First-principles data

Cd₂Ir (space group Fm3̄m, No. 225), in the IrIn₂ lattice
functional: N12
density of states within about 0.2 eV of the Fermi level: 0.431 states/eV per atom
mean Fermi velocity: 5.976 10⁵ m/s

MnNbTa (space group Imma, No. 74)
functional: PBEsol
density of states within about 0.2 eV of the Fermi level: 0.914 states/eV per atom
spin polarisation near the Fermi level: 16.60 %
shear modulus (Hill average): 65.86 GPa
Young's modulus (Hill average): 179.2 GPa
largest spin moment on one atom: 0.843 μB
Poisson's ratio (Hill average): 0.361

PtLaGe (space group P6₃/mmc, No. 194)
functional: MS1
density of states within about 0.2 eV of the Fermi level: 0.924 states/eV per atom

TaW2Mo (space group C2/m)
functional: MS0
density of states within about 0.2 eV of the Fermi level: 0.350 states/eV per atom
mean Fermi velocity: 8.050 10⁵ m/s

ZnIn₂Zr (space group I4/mmm, No. 139)
functional: PBEsol
density of states within about 0.2 eV of the Fermi level: 0.690 states/eV per atom
mean Fermi velocity: 4.704 10⁵ m/s
shear modulus (Hill average): 53.41 GPa
Young's modulus (Hill average): 134.3 GPa
elastic constant C11: 144.5 GPa
elastic constant C12: 85.26 GPa

Sn₄Ni (space group I4/mmm, No. 139), -1.2% (001) biaxial strain
functional: MN15-L
density of states within about 0.2 eV of the Fermi level: 0.449 states/eV per atom

Sn₃S₃Se₂Te (space group P3m1, No. 156)
functional: rVV10
density of states within about 0.2 eV of the Fermi level: 0.451 states/eV per atom

Cr₅Ti (space group C2/m, No. 12)
functional: SCAN
density of states within about 0.2 eV of the Fermi level: 0.627 states/eV per atom

Al₂B₃N₄Sb (space group Imm2, No. 44)
functional: PBEsol
density of states within about 0.2 eV of the Fermi level: 0.142 states/eV per atom

HfZrMoTe6 (space group P3m1)
functional: HSE12s+SOC
density of states within about 0.2 eV of the Fermi level: 0.209 states/eV per atom

Ti3C2N (space group P-3m1), +1.6% uniaxial strain along [1-100]
functional: PBEsol
density of states within about 0.2 eV of the Fermi level: 0.237 states/eV per atom
energy relative to the unstrained cell: 3.755 meV/atom
uniaxial stress, positive in tension: 7.704 GPa

Pd₃Mg₂Sb (space group P3̄m1, No. 164)
functional: r2SCAN-L
density of states within about 0.2 eV of the Fermi level: 0.375 states/eV per atom

MgCa (space group Pm3̄m, No. 221)
functional: r2SCAN
density of states within about 0.2 eV of the Fermi level: 0.815 states/eV per atom
mean Fermi velocity: 6.328 10⁵ m/s
Drude plasma energy (mean over directions): 6.049 eV
resistivity times mean free path, ρλ (mean over directions): 10.63 10⁻¹⁶ Ω m²

AuBa (space group P6₃/mmc, No. 194)
functional: PBEsol
density of states within about 0.2 eV of the Fermi level: 0.606 states/eV per atom
mean Fermi velocity: 4.441 10⁵ m/s
shear modulus (Hill average): 15.78 GPa
Young's modulus (Hill average): 41.79 GPa
elastic constant C11: 56.93 GPa
elastic constant C12: 30.77 GPa

NiCaSi₂ (space group R3̄m, No. 166)
functional: HSE06
density of states within about 0.2 eV of the Fermi level: 0.231 states/eV per atom
mean Fermi velocity: 8.459 10⁵ m/s
shear modulus (Hill average): 51.86 GPa
Young's modulus (Hill average): 130.4 GPa
elastic constant C11: 212.3 GPa
elastic constant C12: 82.67 GPa

Pd2B (space group Pnnm), -1.2% biaxial strain in the (100) plane
functional: PBEsol
density of states within about 0.2 eV of the Fermi level: 0.265 states/eV per atom
energy relative to the unstrained cell: 1.918 meV/atom
mean in-plane stress, positive in tension: -2.074 GPa

AlPdPtMg (space group F4̄3m, No. 216)
functional: SCAN+rVV10
density of states within about 0.2 eV of the Fermi level: 0.365 states/eV per atom
mean Fermi velocity: 8.882 10⁵ m/s

hexagonal ZrO (space group P-62m), +5.4% shear strain between [0001] and [1-100]
functional: PBEsol
density of states within about 0.2 eV of the Fermi level: 0.065 states/eV per atom
energy relative to the unstrained cell: 16.26 meV/atom
shear stress: 7.608 GPa

Nb2Mo3Al (space group R-3m)
functional: WC
density of states within about 0.2 eV of the Fermi level: 0.497 states/eV per atom

IrB (space group P6₃/mmc, No. 194)
functional: r2SCAN+rVV10
density of states within about 0.2 eV of the Fermi level: 0.139 states/eV per atom

Al₂Ni₃PdTi₂ (space group P4̄m2, No. 115), +3% shear, axes [001] and [100]
functional: HSEsol+SOC
density of states within about 0.2 eV of the Fermi level: 0.503 states/eV per atom
energy relative to the unstrained cell: 1.257 meV/atom
shear stress: 1.997 GPa

CuPt (space group Pmmn, No. 59), in the PtPd lattice
functional: vdW-DF-cx
density of states within about 0.2 eV of the Fermi level: 0.953 states/eV per atom
mean Fermi velocity: 3.314 10⁵ m/s

PtNb₂Ti (space group P4₂/mmc, No. 131)
functional: PBEsol
density of states within about 0.2 eV of the Fermi level: 0.736 states/eV per atom
shear modulus (Hill average): 98.08 GPa
Young's modulus (Hill average): 254.5 GPa
elastic constant C11: 400.1 GPa
elastic constant C12: 124.2 GPa
elastic constant C13: 112.0 GPa

NiAlSb (space group F-43m)
functional: r2SCAN
density of states within about 0.2 eV of the Fermi level: 0.260 states/eV per atom
mean Fermi velocity: 6.791 10⁵ m/s